Task: estimate the PBEsol result for rhombohedral Rh3Mg2Ge2 [R-3m, no. 166].
Answer: formation enthalpy -0.56 eV per atom